- NiPtAu2Ag4 (Pc), m/n superlattice, m = 2, n = 2: v2-sregTM density of electronic states g(E) within roughly 0.4 eV on either side of the Fermi level 0.546 states/eV per atom, spin polarization near E_F -26.13 %, maximum site-projected spin moment 0.493 Bohr magnetons
- V2Cr2GaSnC2 (P-3m1), 2 + 2 superlattice: DFT (PBEsol) density 7.250 g/cc, average nearest-neighbor distance 2.169 Å, lattice constant a 2.964 Å, c 25.18 Å, Ga–neighbour distance averaged over the 12 closest atoms 2.805 Å, Sn–neighbour distance averaged over the 12 closest atoms 2.889 Å
- Ta3Ti3Ge2 (R32), m/n superlattice, m = 1, n = 1: DFT (LDA) theoretical VBM–CBM gap 0.00 eV
- HfZr2AlN (Cmcm): vdW-DF3-opt2 (remark: doubtful: it includes the strain energy of another functional's geometry) ΔH_f -1.08 eV per atom
- WPtAl (P4/nmm): DFT (r2SCAN) V/N 15.2 Å³ per atom
- AgCuAuI2Br2 (C2), 1 + 1 superlattice: DFT (PBEsol) V/N 29.3 Å³ per atom
- CaLaSe2 (P4/mmm): MVS density of electronic states g(E) within roughly 0.4 eV on either side of the Fermi level 0.348 states/eV per atom
- Zn4S2SeTe (I-4): hybrid DFT (HSE06) ΔH_f -0.81 eV per atom